DFT results

Formula; Symmetry; Theory; Result
rhombohedral CaLi4P2; R-3m; PBEsol; harmonic average of the effective mass of holes over crystal directions 0.405 mₑ
rhombohedral Pt2Cu2Al; R-3m; r2SCAN; K0 190 GPa